Simulation summary

Task: estimate the PBEsol result for Ca2Pb4TeSe3S2 (Pmm2).
Answer: strong-absorption onset (α = 10 μm⁻¹) 1.636 eV, optical reflectivity at a wavelength of 589 nm 44.49 %, 589 nm refractive index 4.647, optical constant k at λ = 589 nm 1.263, 193 nm refractive index 0.912 and optical constant k at λ = 193 nm 1.993

Task: estimate the HSE06 result for Sr2HfZrO6 (P4/m).
Answer: strong-absorption onset (α = 10 μm⁻¹) 5.637 eV, optical reflectivity at a wavelength of 589 nm 12.21 %, 589 nm refractive index 2.074, optical constant k at λ = 589 nm 0.000, 193 nm refractive index 2.718 and optical constant k at λ = 193 nm 0.557

Q: What does r²SCAN give for CdHgZn3Se5 (cadmium mercury zinc selenide) (Cm)?
A: The strong-absorption onset (α = 10 μm⁻¹) is 2.675 eV, the optical reflectivity at a wavelength of 589 nm is 23.32 %, the 589 nm refractive index is 2.837, the 193 nm refractive index is 1.834 and the optical constant k at λ = 193 nm is 2.080.

Q: What does DD-PBE0 give for Zn4SiGeO8 (I-4)?
A: The strong-absorption onset (α = 10 μm⁻¹) is 5.884 eV, the optical reflectivity at a wavelength of 589 nm is 6.791 %, the 589 nm refractive index is 1.705, the optical constant k at λ = 589 nm is 0.000, the 193 nm refractive index is 1.899 and the optical constant k at λ = 193 nm is 0.215.

Task: estimate the HSE06 result for ScIn3Cr2O12 (scandium indium chromium oxide) (Amm2).
Answer: strong-absorption onset (α = 10 μm⁻¹) 3.718 eV, optical reflectivity at a wavelength of 589 nm 16.09 %, 589 nm refractive index 2.340, optical constant k at λ = 589 nm 0.000, 193 nm refractive index 2.018 and optical constant k at λ = 193 nm 1.169

Q: What does evGW0@r2SCAN give for SrCaAg4Ge2S8 (P222)?
A: The strong-absorption onset (α = 10 μm⁻¹) is 3.355 eV, the optical reflectivity at a wavelength of 589 nm is 19.92 %, the 589 nm refractive index is 2.612, the optical constant k at λ = 589 nm is 0.011, the 193 nm refractive index is 2.487 and the optical constant k at λ = 193 nm is 1.551.

Q: What does MS-PBEl give for HfZrTiPtS8 (P2/m)?
A: The strong-absorption onset (α = 10 μm⁻¹) is 1.370 eV, the optical reflectivity at a wavelength of 589 nm is 37.48 %, the 589 nm refractive index is 4.015, the optical constant k at λ = 589 nm is 0.733, the 193 nm refractive index is 2.046 and the optical constant k at λ = 193 nm is 1.575.

Q: What does r2SCAN+D3(BJ) give for AlGeS3 (P-31m)?
A: The strong-absorption onset (α = 10 μm⁻¹) is 2.894 eV, the optical reflectivity at a wavelength of 589 nm is 24.33 %, the 589 nm refractive index is 2.947, the optical constant k at λ = 589 nm is 0.007, the 193 nm refractive index is 2.715 and the optical constant k at λ = 193 nm is 1.884.